Computed values

crystal & symmetry & case & method & remark & result \\
\hline
RuMn$_{3}$O$_{8}$ & Pm, #6 & uniaxial strain ∥ [100]: +1.6% & MS2 & not the ground state & mean density of states in a window of roughly ±0.4 eV centred on E$_{F}$ 0.172 states/eV per atom; spin polarization ratio near the Fermi energy -2.09 %; largest on-site spin moment 2.711 μB \\
ZrTa$_{3}$Nb$_{4}$N$_{8}$ & P3m1, #156 & ε$_{biax}$ = -1% in the (0001) plane & rev-vdW-DF2 & - & mean density of states in a window of roughly ±0.4 eV centred on E$_{F}$ 0.223 states/eV per atom \\
HfZrNbN$_{3}$ & P$\bar{3}$m1, #164 & ε$_{biax}$ = +3% in the (0001) plane & PBEsol & - & mean density of states in a window of roughly ±0.4 eV centred on E$_{F}$ 0.363 states/eV per atom; strain energy E$_{s}$ 29.23 meV atom⁻¹; ⟨σ$_{∥}$⟩ (tension positive) 13.82 GPa \\
CaMn2Pb2 & I4/mmm & spins alternating (001) planes & WC & - & mean density of states in a window of roughly ±0.4 eV centred on E$_{F}$ 0.711 states/eV per atom; largest on-site spin moment 3.762 μB \\